DFT results

w-AlN with 6.25% Hf and 2.08% compensating vacancies on the cation sublattice ((0001) film at +3% biaxial strain, one quasi-random Al44Hf3N48 cell, lowest unconstrained path found for polarization reversal in 48 formula units) was studied in r2SCAN (remark: not checked against measurements), where its switching barrier equals 64.4 meV per formula unit. polar orthorhombic Hf0.5Zr0.5O2 (space group 29) with cation-site Sr at 3.12% and compensating O vacancies on 1.56% of the O sublattice ((001) film at -2% biaxial strain, one quasi-random Zr16Hf15SrO63 cell, uniform polarization reversal with the polar and spacer layers swapping roles) was studied in PBEsol (remark: not checked against measurements), where its switching barrier equals 60.7 meV per formula unit, its energy of the reversed state relative to the start, with the dopants left in place equals 26.2 meV per formula unit and its spontaneous polarization (half the charge switched along c) equals 55.5 μC/cm². w-Zn0.67Mg0.33O with 4.17% Ge and 4.17% compensating vacancies on the cation sublattice (stress-free, one quasi-random Zn28Mg16Ge2O48 cell, lowest unconstrained path found for polarization reversal in 48 formula units) was studied in PBEsol (remark: not checked against measurements), where its switching barrier equals 24.8 meV per formula unit. Within r2SCAN+rVV10, Zn0.67Mg0.33O:S (wurtzite, 2.08% of anion sites substituted) (stress-free, one quasi-random Zn32Mg16O47S cell, lowest unconstrained path found for polarization reversal in 48 formula units) (remark: not checked against measurements; its saddle is one of uniform reversal) is found to have a switching barrier of 61.0 meV per formula unit. lithium- and yttrium-codoped wurtzite ZnO, with 4.17% and 4.17% of cation sites occupied, respectively (stress-free, one quasi-random Zn44Li2Y2O48 cell, lowest unconstrained path found for polarization reversal in 48 formula units) was studied in r2SCAN (remark: not checked against measurements), where its switching barrier equals 51.1 meV per formula unit. polar orthorhombic ZrO2 (space group 29) with a cation-site Sn fraction of 6.25% ((111) film at +2% biaxial strain, one quasi-random Zr30Sn2O64 cell, uniform polarization reversal with oxygen crossing the cation planes, through Pbcm) was studied in r2SCAN+rVV10 (remark: not checked against measurements), where its switching barrier equals 156.9 meV per formula unit, its energy of the reversed state relative to the start, with the dopants left in place equals 5.8 meV per formula unit, its spontaneous polarization (half the charge switched along c) equals 74.2 μC/cm² and its spontaneous polarization (normal to the film) equals 42.3 μC/cm². wurtzite Al0.75Sc0.25N carrying Be on the cation sublattice at 8.33% site occupancy and O on the anion sublattice at 8.33% site occupancy (stress-free, one quasi-random Al32Sc12Be4N44O4 cell, lowest unconstrained path found for polarization reversal in 48 formula units) was studied in PBEsol (remark: not checked against measurements), where its switching barrier equals 61.0 meV per formula unit. Within LDA, polar orthorhombic (Pca21) HfO2 with Ca on 6.25% of the cation sites and W on 6.25% of the cation sites (stress-free, one quasi-random Hf28Ca2W2O64 cell, uniform polarization reversal with the polar and spacer layers swapping roles) (remark: not checked against measurements; the band's highest image may be no saddle; another path to the same state is lower) is found to have a switching barrier of 108.8 meV per formula unit. polar orthorhombic HfO2 (space group 29) with cation-site Sc at 6.25% and compensating O vacancies on 1.56% of the O sublattice ((111) film at +1% biaxial strain, one quasi-random Hf30Sc2O63 cell, lowest unconstrained path found for polarization reversal in 32 formula units) was studied in r2SCAN+rVV10 (remark: not checked against measurements), where its switching barrier equals 41.0 meV per formula unit. Within HSE06 on r2SCAN+rVV10 geometries, polar orthorhombic HfO2 (space group 29) with cation-site Y at 6.25% and compensating O vacancies on 1.56% of the O sublattice ((001) film at +1% biaxial strain, one quasi-random Hf30Y2O63 cell, uniform polarization reversal with the polar and spacer layers swapping roles) (remark: not checked against measurements; may be too low, as this method's own top may lie elsewhere) is found to have a switching barrier of 25.6 meV per formula unit. polar orthorhombic Hf0.5Zr0.5O2 (space group 29) with cation-site Sr at 6.25% and compensating O vacancies on 3.12% of the O sublattice ((111) film at -2% biaxial strain, one quasi-random Hf15Zr15Sr2O62 cell, uniform polarization reversal with the polar and spacer layers swapping roles) was studied in HSE06 on r2SCAN+rVV10 geometries (remark: not checked against measurements), where its switching barrier equals 66.9 meV per formula unit. magnesium- and zirconium-codoped wurtzite AlN, with 8.33% and 8.33% of cation sites occupied, respectively ((0001) film at +3% biaxial strain, one quasi-random Al40Mg4Zr4N48 cell, uniform polarization reversal through the layered hexagonal structure) was studied in r2SCAN+rVV10 (remark: not checked against measurements), where its switching barrier equals 136.5 meV per formula unit, its energy of the reversed state relative to the start, with the dopants left in place equals -0.7 meV per formula unit and its spontaneous polarization (half the charge switched along c) equals 106.9 μC/cm². wurtzite ZnO with Ga on 12.5% of the cation sites and compensating vacancies on 6.25% of the cation sites (stress-free, one quasi-random Zn39Ga6O48 cell, uniform polarization reversal through the layered hexagonal structure) was studied in LDA (remark: not checked against measurements), where its switching barrier equals 73.6 meV per formula unit and its energy of the reversed state relative to the start, with the dopants left in place equals 7.1 meV per formula unit. Within LDA, polar orthorhombic Hf0.75Zr0.25O2 (space group 29) with a cation-site Ge fraction of 3.12% (stress-free, one quasi-random Hf23Zr8GeO64 cell, uniform polarization reversal through the tetragonal structure) (remark: not checked against measurements) is found to have a switching barrier of 44.2 meV per formula unit, an energy of the reversed state relative to the start, with the dopants left in place of -1.1 meV per formula unit and a spontaneous polarization (half the charge switched along c) of 53.1 μC/cm². polar orthorhombic (Pca21) HfO2 with La on 9.38% of the cation sites and V on 9.38% of the cation sites (stress-free, one quasi-random Hf26La3V3O64 cell, uniform polarization reversal with oxygen crossing the cation planes, through Pbcm) was studied in r2SCAN+rVV10 (remark: not checked against measurements; the polar phase is strongly distorted), where its switching barrier equals 124.5 meV per formula unit, its energy of the reversed state relative to the start, with the dopants left in place equals 19.9 meV per formula unit and its spontaneous polarization (half the charge switched along c) equals 83.0 μC/cm². Zn-doped wurtzite BeO with Zn on 25% of cation sites (stress-free, one quasi-random Be36Zn12O48 cell, uniform polarization reversal through the layered hexagonal structure) was studied in HSE06 on r2SCAN+rVV10 geometries (remark: not checked against measurements), where its switching barrier equals 237.6 meV per formula unit.